1. HfV₂ (P6₃/mmc, no. 194): r2SCAN states at Fermi level with spin-orbit coupling 1.43 per eV per atom, cohesive energy with spin-orbit coupling 5.08 eV/atom